Calculated properties

crystal  case  theory  remark  result
SiH4 on fluorinated monoclinic HfO2(-111) with 18.3 F/nm²  coverage 0.76 per nm², intact  ωB97M-V//r2SCAN+rVV10  not checked against measurements; the surface is metastable, as it has a lower form  adsorption energy (negative if bound) -0.34 eV
H2O on β-Si3N4(0001) with surface coverages of 6.0 NH2/nm² and 6.0 NH/nm²  coverage 0.67 per nm², intact  r2SCAN+rVV10  not checked against measurements  adsorption energy (negative if bound) -0.57 eV
H2S adsorbed on amorphous SiO2 with 2.1 OSiMe3 and 2.1 OH per nm²  coverage 0.69 per nm², intact  ωB97M-V//r2SCAN+rVV10  not checked against measurements; one small patch, and a learned potential made the glass; the surface is metastable, as it has a lower form  adsorption energy (negative if bound) -0.34 eV
BuSH adsorbed on Co(0001), with a full layer of H in fcc hollows  coverage 1.19 per nm², intact  vdW-DF2  not checked against measurements  adsorption energy (negative if bound) -0.51 eV
H2S adsorbed at the bare (-111) face of monoclinic ZrO2  coverage 0.75 per nm², intact  RPA@PBEsol//r2SCAN+rVV10  not checked against measurements; at best metastable, as a reacted form is lower in r2SCAN+rVV10  adsorption energy (negative if bound) -0.68 eV
CH4 adsorbed on fluorinated β-Ga2O3(010), with 2.9 terminal F and 8.7 bridging F per nm²  coverage 0.73 per nm², intact  ωB97M-V//r2SCAN+rVV10  not checked against measurements; the surface is metastable, as it has a lower form  adsorption energy (negative if bound) -0.27 eV
Ta(NMe2)5 adsorbed on Si(100)-(2×1), with one Cl on each dimer atom  coverage 0.85 per nm², intact  r2SCAN+rVV10  not checked against measurements; the gap nearly closes, so it's sensitive to the cell and method  adsorption energy (negative if bound) -0.71 eV
MoO2F adsorbate on Mo(110)  -  r2SCAN+rVV10//rev-vdW-DF2  the same calculation in rev-vdW-DF2 missed its lab check  adsorption energy E_ads (negative = bound) -5.70 eV; formation energy referenced to solid Mo and gas-phase HF, H2O and H2 -3.66 eV
AlMe2Cl adsorbed on hydroxylated α-Al2O3(0001), with 15.3 bridging OH per nm²  coverage 0.73 per nm², intact  HSE06-D3//r2SCAN+rVV10  not checked against measurements; counts from the monomer, though the vapour can be largely dimers  adsorption energy (negative if bound) -2.12 eV
Ir(acac)(CO)2 adsorbed on Ir(111) precovered with 7.4 O per nm²  1.61 nm² cell, acac: acetylacetonate  r2SCAN+rVV10//rev-vdW-DF2  the same calculation in rev-vdW-DF2 missed its lab check on clean surfaces  adsorption energy E_ads (negative = bound) -2.01 eV; ΔΔE_ads vs. clean surface (positive = weaker binding) 1.55 eV
CH3F adsorbed on the hydroxylated anatase TiO2 (001) surface (4.7 terminal OH nm⁻²)  coverage 0.78 per nm², intact  r2SCAN+rVV10  not checked against measurements; the real surface's reconstruction is left out  adsorption energy (negative if bound) -0.41 eV
PH3 adsorbed on the Si-terminated NiSi2(111) surface  -  r2SCAN+rVV10//rev-vdW-DF2  the same calculation in rev-vdW-DF2 missed its lab check  adsorption energy E_ads (negative = bound) -0.54 eV